Calculated properties

monoclinic WNbSe₄ in Pm, monoclinic was studied in r2SCAN+D3(BJ), where its D(E) averaged from about 0.4 eV below to about 0.4 eV above EF equals 0.426 states/eV per atom. The neutral gallium vacancy (site 3 of 3) in trigonal Ga₆PAs₅ in P31m, trigonal (periodic cell with 36 atoms) was studied in sX-LDA, where its calculated width of the largest electronic gap close to EF equals 0.621 eV, its net spin magnetisation per cell equals 1 μ_B and its largest atomic spin magnetic moment equals 0.137 μ_B. monoclinic In₄Ba₃Ge₂ in C2/m, monoclinic was studied in DFT-PBEsol, where its average volume per atom equals 30 Å³ per atom. Within HSE12s, the neutral titanium vacancy (site 3 of 4) in triclinic ZnTi₈Sb₂ in P1̄, triclinic (periodic cell with 33 atoms) (remark: doubtful: the average over energy may be far from the value at the Fermi level itself, and can even change the other way) is found to have a D(E) averaged from about 0.4 eV below to about 0.4 eV above EF of 0.780 states/eV per atom. cubic InCu₆O₈ in Fm3̄m, cubic was studied in HSE12, where its bulk modulus B0 equals 152 GPa. tetragonal Au₂Pd₅Te (100) in I4/mmm, tetragonal (4.1 Å thick layer) was studied in DFT-PBEsol, where its D(E) averaged from about 0.2 eV below to about 0.2 eV above EF equals 0.805 states/eV per atom. Within revTPSS, cubic AlIr₇ in Fm3̄m, cubic is found to have a D(E) averaged from about 0.4 eV below to about 0.4 eV above EF of 0.797 states/eV per atom. Within DFT-HSE06, chalcopyrite In₀.₅Ga₀.₅Sb (110) (8.9 Å thick layer) is found to have an ionization potential (IP) of 4.9 eV.